Calculated properties

| Compound | Symmetry | Case | Functional | Remark | Theoretical E_gap [eV] |
|---|---|---|---|---|---|
| Ba₂CaS₃ | Immm | (100) slab, 8.6 Å thick | sX-LDA | - | 2.64 |
| YScIrNi | F-43m | - | HISS | - | 0.00 |
| Mn₄GeS₈ | F-43m | - | HSE06 | - | 0.00 |
| K2PdS2 | - | (100) film, about 9 Å thick | HSE06 | - | 0.00 |
| YFBr₂ | Immm | 2D sheet, 1L | HSEsol | - | 4.95 |
| LaN₂ | C2/c | - | r2SCAN-L | - | 0.00 |
| Cu₈Sb | - | slab model of the (110) surface, thickness: approx. 11 Å | HSE06 | - | 0.00 |
| RuFe₂Al₃ | P4/mmm | - | HSE06 | - | 0.00 |
| NiBi₂F₈ | C2/m | - | HSE06 | not the ground state | 5.25 |
| AcOH | R-3m | (10-10) slab, 4.8 Å thick | LDA | - | 1.50 |
| MnAl₄ | I4/m | (110) slab, 4.4 Å thick | LDA | - | 0.00 |
| Cd5S3Se2 | Cm | (010) surface, 6.3 Å film | optB88-vdW | - | 1.75 |